Computed values

SbH4PO4F6 in C2/c, monoclinic; r2SCAN+rVV10; electrons per atom (filled shells, Sb 5s) 0.6; band centre from the valence band top (filled shells, Sb 5s) -7.54 eV; electrons per atom (filled shells, Sb 5p) 0.8; band centre from the valence band top (filled shells, Sb 5p) -4.33 eV; electrons per atom (filled shells, H 1s) 0.3; band centre from the valence band top (filled shells, H 1s) -6.90 eV
BaCuP2 in P2/m, monoclinic; r²SCAN; electrons per atom (filled shells, Ba 5p) 6.0; band centre from the Fermi level (filled shells, Ba 5p) -13.65 eV; electrons per atom (filled shells, Cu 3d) 9.7; band centre from the Fermi level (filled shells, Cu 3d) -3.41 eV; electrons per atom (filled shells, P 3p) 4.1; band centre from the Fermi level (filled shells, P 3p) -3.28 eV
TlGeICl2 in Cm, monoclinic; r2SCAN+rVV10; electrons per atom (filled shells, Tl 6s) 2.0; band centre from the valence band top (filled shells, Tl 6s) -5.42 eV; electrons per atom (filled shells, Tl 6p) 0.7; electrons per atom (filled shells, Ge 4s) 1.9; band centre from the valence band top (filled shells, Ge 4s) -7.10 eV; electrons per atom (filled shells, Ge 4p) 1.7
C16H24Cl4N2Pd in C2, monoclinic; r2SCAN+rVV10; electrons per atom (filled shells, C 2p) 2.9; band centre from the valence band top (filled shells, C 2p) -4.91 eV; electrons per atom (filled shells, Cl 3p) 5.5; band centre from the valence band top (filled shells, Cl 3p) -2.14 eV
Sr2Pd2Zn3 in C2/m; r²SCAN; electrons per atom (filled shells, Pd 4d) 9.7; band centre from the Fermi level (filled shells, Pd 4d) -3.10 eV; electrons per atom (filled shells, Zn 3d) 10; band centre from the Fermi level (filled shells, Zn 3d) -7.30 eV
YbBi2S4 in Pnma, orthorhombic; r²SCAN; electrons per atom (filled shells, S 3p) 4.7; band centre from the valence band top (filled shells, S 3p) -3.84 eV
C15H11CrNO3 in P-1, triclinic; r2SCAN+rVV10; electrons per atom (filled shells, N 2p) 4.1; band centre from the valence band top (filled shells, N 2p) -5.98 eV; electrons per atom (filled shells, H 1s) 0.7; band centre from the valence band top (filled shells, H 1s) -6.75 eV; electrons per atom (filled shells, Cr 3d) 5.3; band centre from the valence band top (filled shells, Cr 3d) -1.40 eV
BiCr2TaO8 in Cmmm, orthorhombic; r2SCAN+U; electrons per atom (filled shells, Bi 6s) 1.0; band centre from the valence band top (filled shells, Bi 6s) -9.88 eV; electrons per atom (filled shells, Bi 6p) 1.1; band centre from the valence band top (filled shells, Bi 6p) -5.38 eV; electrons per atom (filled shells, Cr 3d) 4.0; band centre from the valence band top (filled shells, Cr 3d) -2.32 eV
HfZrCTe in R3m, rhombohedral; r²SCAN; electrons per atom (filled shells, Hf 5d) 3.0; electrons per atom (filled shells, Zr 4d) 3.0; band centre from the Fermi level (filled shells, Zr 4d) -3.11 eV; electrons per atom (filled shells, C 2p) 3.3; band centre from the Fermi level (filled shells, C 2p) -3.75 eV; electrons per atom (filled shells, Te 5s) 1.6
Sc6Ga3Al in P21/m; r²SCAN; electrons per atom (filled shells, Sc 3d) 1.9; band centre from the Fermi level (filled shells, Sc 3d) -1.45 eV; electrons per atom (filled shells, Ga 4s) 1.2; band centre from the Fermi level (filled shells, Ga 4s) -6.53 eV; electrons per atom (filled shells, Ga 4p) 2.6; band centre from the Fermi level (filled shells, Ga 4p) -2.21 eV
Zr2Rh4Pd2B in I4/mmm, tetragonal; r²SCAN; electrons per atom (filled shells, B 2p) 2.4; band centre from the Fermi level (filled shells, B 2p) -4.91 eV
Y10In3As3 in P-62m, hexagonal; r²SCAN; electrons per atom (filled shells, Y 4d) 2.0; band centre from the Fermi level (filled shells, Y 4d) -1.70 eV; electrons per atom (filled shells, In 5s) 1.2; band centre from the Fermi level (filled shells, In 5s) -5.68 eV; electrons per atom (filled shells, In 5p) 2.6; band centre from the Fermi level (filled shells, In 5p) -1.42 eV
La6Ir2O in P21/c, monoclinic; r²SCAN; electrons per atom (filled shells, O 2p) 4.7; band centre from the Fermi level (filled shells, O 2p) -5.03 eV
Cs2LiAmI6 in Fm-3m; r2SCAN+rVV10; electrons per atom (filled shells, Cs 5p) 6.0; band centre from the valence band top (filled shells, Cs 5p) -7.84 eV; electrons per atom (filled shells, Am 6d) 2.1; electrons per atom (filled shells, Am 5f) 6.4; band centre from the valence band top (filled shells, Am 5f) -0.92 eV; electrons per atom (filled shells, I 5p) 5.4
Rb2KIrF6 in C2/m; r²SCAN; electrons per atom (filled shells, Rb 4p) 6.0; band centre from the valence band top (filled shells, Rb 4p) -10.55 eV; electrons per atom (filled shells, K 3p) 6.0; band centre from the valence band top (filled shells, K 3p) -12.79 eV; electrons per atom (filled shells, Ir 5d) 7.0; band centre from the valence band top (filled shells, Ir 5d) -1.76 eV
Y2Pt4Zn3Al in P-4m2, tetragonal; r²SCAN; electrons per atom (filled shells, Y 4d) 2.0; band centre from the Fermi level (filled shells, Y 4d) -2.90 eV; electrons per atom (filled shells, Pt 5d) 9.2; band centre from the Fermi level (filled shells, Pt 5d) -3.58 eV; electrons per atom (filled shells, Zn 3d) 9.9; band centre from the Fermi level (filled shells, Zn 3d) -7.44 eV